DFT results

Crystal, Space group, Method, Remark, Result
junction between Zn0.5625Cd0.4375S0.3125Se0.6875 and Zn0.25Cd0.4375Mg0.3125S0.3125Se0.6875 grown on InP(001), -, HSE06 + SOC, -, conduction band offset of the second layer with respect to the first layer 0.134 eV; valence band offset of the first layer with respect to the second layer 0.263 eV; calculated band gap Eg of the first layer 1.89 eV; calculated band gap Eg of the second layer 2.29 eV
β-KBiS2 (10-14) on top of cubic BaSnO3 (110), -, r2SCAN+rVV10 with HSE06 band edges, -, valence band offset of the film with respect to the substrate 2.20 eV; conduction band offset of the film with respect to the substrate 1.30 eV
F-43m ZnTe(110) on Pnma SrCaSi(100), -, r2SCAN+rVV10, -, work per unit area to separate the interface into two free surfaces 1.23 J/m²; shortest nearest-neighbour distance across the interface 2.29 Å; interface dipole Δ 2.41 eV
Hf (0001)–Hf-terminated SrHfO3 (010) (orthorhombic perovskite type) interface, -, r2SCAN+rVV10, this method failed a lab check: a work of adhesion's change between two substrates, reversible work per unit area to separate the interface into two free surfaces 1.92 J/m²; adhesion energy Wad (capped at twice the metal's surface energy) 1.92 J/m²; wetting angle 96.5 deg
tetragonal CuBSe2 (110) on top of rhombohedral Sb2Te3 (0001), -, r2SCAN+rVV10 with HSE06 band edges, -, valence band offset of the film with respect to the substrate -0.775 eV; conduction band offset of the film with respect to the substrate 1.36 eV
tetragonal CuGaS2 (101) with a cubic Cu3TaSe4 (110) overlayer, -, r2SCAN+rVV10, -, work per unit area to separate the interface into two free surfaces 0.696 J/m²; shortest nearest-neighbour distance across the interface 2.13 Å; interface dipole Δ -0.784 eV
cubic Lu2O3 (110) contacted by fcc Cu (110), -, r2SCAN+rVV10 with HSE06 band edges, this method failed a lab check: a barrier's change between two metals on one substrate, electron injection barrier 2.09 eV; hole injection barrier 3.63 eV
junction between In0.1875Ga0.8125Sb and Al0.1875Ga0.8125Sb grown on InAs(001), -, HSE06 + SOC, -, conduction band offset of the second layer with respect to the first layer 0.222 eV; valence band offset of the first layer with respect to the second layer 0.150 eV; calculated band gap Eg of the first layer 0.439 eV; calculated band gap Eg of the second layer 0.810 eV
"P63/mmc BN(0001) on R-3m RbLaSe2(10-14), fit 2", -, r2SCAN+rVV10 with HSE06 band edges, -, valence band offset of the film with respect to the substrate -2.03 eV; conduction band offset of the film with respect to the substrate 0.617 eV
Fm-3m Au(111) on P63/m Si3N4(10-10), -, r2SCAN+rVV10, this method failed a lab check: work of separation, work per unit area to separate the interface into two free surfaces 1.66 J/m²
stannite HgCu2SiTe4 (103) surface, -, r2SCAN+rVV10, -, surface formation energy 0.53 J/m²
MoSeTe/Mo0.5W0.5Se2 vdW heterojunction, -, r2SCAN+rVV10 with HSE06 band edges, -, conduction band offset of the top layer with respect to the bottom layer 0.222 eV
"cubic InP (100) with a cubic ZnAl2O4 (100) overlayer, fit 2", -, r2SCAN+rVV10, -, shortest nearest-neighbour distance across the interface 2.15 Å
"spinel ZnAl2S4 (111) with a hexagonal NiAs (10-11) overlayer, fit 2", -, r2SCAN+rVV10, this method failed a lab check: work of separation, work per unit area to separate the interface into two free surfaces 1.56 J/m²
orthorhombic AlGa6La2, Amm2, r²SCAN, -, ΔEf -0.37 eV per atom
orthorhombic GaZr3N, Cmcm, r²SCAN, -, G 97 GPa; elastic modulus (E) 241 GPa
tetragonal Cu2HgSiTe4 (001) with an orthorhombic Sc2S3 (001) overlayer, -, r2SCAN+rVV10, -, work per unit area to separate the interface into two free surfaces 0.508 J/m²; shortest nearest-neighbour distance across the interface 2.22 Å; interface dipole Δ 0.178 eV
cubic NbO (100) with a tetragonal SrNb4O6 (001) overlayer, -, r2SCAN+rVV10, -, work per unit area to separate the interface into two free surfaces 3.84 J/m²; shortest nearest-neighbour distance across the interface 2.11 Å; work function of the film minus that of the substrate -0.261 eV
Bi on InAlP2(001), -, r2SCAN with HSE06 band edges, this method failed a lab check: a barrier's change between two contacts on one III–V crystal; this method failed a lab check: a barrier's change between two nitrides or other such compounds on Si or Ge, electron injection barrier 1.16 eV; hole injection barrier 1.07 eV
"I4/mmm Nd2O2Te(103) on P-4m2 CdZnTe2(100) [zincblende (110)], fit 2", -, r2SCAN+rVV10 with HSE06 band edges, 4f levels left out, valence band offset of the film with respect to the substrate -0.0821 eV; conduction band offset of the film with respect to the substrate 0.561 eV
cubic NbRuSb (110) with a pyrochlore Ca2Nb2O7 (110) overlayer, -, r2SCAN+rVV10, -, work per unit area to separate the interface into two free surfaces 1.06 J/m²; shortest nearest-neighbour distance across the interface 1.94 Å
"cubic Mg2Sn (110) with a hexagonal BN (0001) overlayer, fit 2", -, r2SCAN+rVV10, -, work per unit area to separate the interface into two free surfaces 0.231 J/m²; shortest nearest-neighbour distance across the interface 4.00 Å; interface dipole Δ -0.139 eV
AlOCl on GaSe, -, HSE06 with r2SCAN's spin-orbit shift, -, calculated band gap Eg of the bottom layer 2.98 eV; calculated band gap Eg of the top layer 7.51 eV
ZrSSe/MoSSe vdW heterojunction, -, HSE06 with r2SCAN's spin-orbit shift, -, calculated band gap Eg of the bottom layer 1.94 eV; calculated band gap Eg of the top layer 1.38 eV